Compound	Symmetry	Theory	VB1–VB2 splitting [eV]
Fr2PoBr6	#225	r2SCAN+rVV10	0.08
β-glycine (C2H5O2N)	-	r2SCAN+rVV10	0.00
Cs2KAlP2	Ibam	r2SCAN+rVV10	0.30
BaSnO2	#14	r2SCAN	0.00